According to r2SCAN+U, magnesium nickel oxide (Mg<sub>11</sub>NiO<sub>12</sub>) (space group P4/mmm, #123) has a density of 3.86 g/cm³ and an energy above competing phases of 0 meV/atom. At the r²SCAN level, InSn4 (space group P6/mmm) shows a magnetic moment of 0.00 μB/atom. According to r2SCAN, from the optical spectrum, intermetallic Pd<sub>2</sub>PtCdIn<sub>2</sub> (space group Pmc2<sub>1</sub>, #26) has a plasma energy of the free electrons of 6.75 eV. At the derived from Berry phases for the Born charges (r2SCAN+U) level, strontium chromium vanadium oxide (Sr<sub>2</sub>CrVO<sub>6</sub>) (space group Fm-3m, #225) shows a largest principal Born charge of V of 8.70 e. According to HSE06, sodium praseodymium tin sulfide (NaPrSnS<sub>3</sub>) (space group P3m1, #156) (remark: 4f levels left out) has a calculated band gap of 1.98 eV. At the r²SCAN level, the (221) surface of MgAl3 (space group Pm-3m) shows a work function of 3.90 eV. According to HSE06, zirconium tantalum oxide (Zr<sub>6</sub>Ta<sub>2</sub>O<sub>17</sub>) (space group Ima2, #46) has a calculated band gap of 4.30 eV. According to HSE06, lithium barium iridium nitride (LiBa<sub>4</sub>Ir<sub>3</sub>N<sub>6</sub>) (space group Im-3m, #229) has a calculated band gap of 2.16 eV. At the r²SCAN level, the (201) surface of Co3PtAl4 (space group P4/mmm) shows a surface energy of 1.93 J/m2. According to r²SCAN, intermetallic W<sub>3</sub>Tc (space group Fm-3m, #225) has a shear modulus of 152 GPa and a Young's modulus of 395 GPa. At the r2SCAN+rVV10 level, Sc<sub>6</sub>O<sub>4</sub>Se<sub>5</sub> (space group C2/m, #12) shows a formation energy of -2.81 eV/atom. According to r²SCAN, the (01-11) face of platinum boride (PtB) (space group P-3m1, #164) has a work function of 5.05 eV.